## Ag$_{2}$SiSe$_{3}$ (space group Cmc2$_{1}$), vanadium substituting for Si
the study of a defect (r2SCAN+rVV10, against HSE06's band edges) results
defect's formation energy in mid-gap, under the growth that favours it: 0.37 eV

## HgAg$_{2}$SiTe$_{2}$Se$_{2}$ (space group C2), Bi substituting for Te (BiTe)
the study of a defect (r2SCAN+rVV10, against HSE06's band edges) results
defect's formation energy in mid-gap, under the growth that favours it: 1.21 eV

## ordered AlSb$_{0.5}$As$_{0.5}$ (space group I$\bar{4}$2d), Ti substituting for Al (TiAl)
the study of a defect (r2SCAN+rVV10, against HSE06's band edges) results
defect's formation energy in mid-gap, under the growth that favours it: 1.79 eV

## BaCa$_{6}$O$_{17}$P$_{4}$ (space group R$\bar{3}$m), F interstitial defect (F$_{\mathrm{i}}$)
the study of a defect (r2SCAN, against HSE06's band edges) results
defect's formation energy in mid-gap, under the growth that favours it: 0.95 eV
interstitial's formation energy in mid-gap, from its element: -3.04 eV